Calculations on the B20 CoSi(001) / one sheet of graphene / B20 CoSi(001) junction (listed from the bottom up, matched at 4:15:4 surface cells, strained by up to 1.5%, each crystal's close-packed rows turned from the last one's by 7° then 7°, taking the sheet's zigzag rows) with r²SCAN+rVV10 (remark: the same calculation in r2SCAN missed its lab check; an idealized interface; it has moments that may be an artifact; a lower structure may exist) yield a work of adhesion (between the graphene and the upper CoSi) of 0.46 J/m².
Calculations on the reaction Si-O + H2S → Si-SH + H-O of one molecule with one Si-O bond in amorphous SiO2 (at one 1.62 Å bond picked as typical, with the attacked Si bonded to 4 O, and the leaving O to 2 Si at an angle of 128° to the bond) with r²SCAN on r²SCAN+rVV10 geometries (remark: the same calculation in r2SCAN+rVV10 missed its lab check on reaction energies; a learned potential made the glass) yield a reaction energy (from the free gas and the empty glass, negative if favourable) of 1.72 eV.
Calculations on the elementary step CH2NH2* + * → CH2NH* + H* on Ru(10-11) with harmonic transition-state theory on r²SCAN+rVV10//rev-vdW-DF2 (remark: the same calculation in rev-vdW-DF2 missed its lab check on barriers) yield a log10 of the forward rate constant in s⁻¹ (200 °C) of 6.0, a log10 of the forward rate constant in s⁻¹ (300 °C) of 7.2, a log10 of the forward rate constant in s⁻¹ (400 °C) of 8.0 and a log10 of the backward rate constant in s⁻¹ (300 °C, per site at unit coverages) of 0.2.
With r²SCAN, we obtain for C_i-C_i in 4H-SiC (space group No. 186) (4H polytype, charge 0, Cs symmetry, local vibrational mode: the 2nd highest of 7, shared by the defect's C and C) a harmonic wavenumber of 1380 cm-1, a harmonic wavenumber (¹³C in place of ¹²C at both of the defect's C) of 1335 cm-1 and a harmonic wavenumber (¹³C in place of ¹²C at a C 1.42 Å from the defect's C) of 1375 cm-1.
Calculations on an Al atom (bonded to 1 O at 2.01 Å and 8 Ti at 2.74 to 3.12 Å; in the electrode's outer plane) in a stack of a-HfO2 between two Ti3AlC(001) contacts with r²SCAN ΔSCF (remark: atoms' shifts narrowly missed their lab check; one small model of the interface; the stack's own moments are left out; the frozen core made Al's shifts 12% off in test molecules) yield a core-level Al 2p binding-energy shift (relative to the mean line inside the electrode) of 0.39 eV.
Calculations on the reaction B2* → 2 B* on Si-terminated NbSi2(10-12) with r²SCAN+rVV10//rev-vdW-DF2 (remark: the same calculation in rev-vdW-DF2 missed its lab check; the surface itself rearranges; a lower path, on which other bonds change too, may exist) yield an activation barrier from the adsorbed reactant of 0.95 eV.
Calculations on a Cl atom (in ClH2Si; bonded to Si) of the adsorbed product of the step SiH2Cl2 → SiH2Cl* + Cl* on bare (110)-oriented molybdenum surface (coverage 0.89 per nm²) with PBEsol ΔSCF on r²SCAN+rVV10 geometries (remark: its lab check passed, but had no case like this; the product may have lower forms) yield a core-level Cl 2p3/2 binding energy (from the Fermi level, calibrated to one measured line) of 199.28 eV.
With harmonic transition-state theory on rev-vdW-DF2, we obtain for the reaction cyclo[C(CCH3)CCHCHCH]* → cyclo[CCCHCHCH]* + CH3C* on Si-terminated CoSi2(111) (remark: this method missed its lab check on barriers) a log10 of the forward rate constant in s⁻¹ (200 °C) of -0.1, a log10 of the forward rate constant in s⁻¹ (300 °C) of 2.3, a log10 of the forward rate constant in s⁻¹ (400 °C) of 3.9 and a log10 of the backward rate constant in s⁻¹ (300 °C, per site at unit coverages) of 8.6.